Formula, Space group, Theory, Remark, Energy of formation [eV per atom]
trigonal YSi2Ge2, P-3m1, r²SCAN, -, -0.1
W3VC4, Pmm2, r²SCAN, -, -0.2
monoclinic Zr2TeSe3Cl4, Cm, r²SCAN, doubtful: it includes the strain energy of another functional's geometry, -1.5
Ga3AlN2Sb2, Cmm2, PET-OMAD-S (machine-learned potential), -, -0.1
monoclinic BePb2Sn3Te6, C2/m, PET-OMat-S (machine-learned potential), -, -0.2
InYScAl, F-43m, r²SCAN, -, -0.5
hexagonal TaRu2, P-6m2, LDA, -, 0.1
Sc3HfZr2Ni6, C2/m, GGA-PBEsol, -, -0.4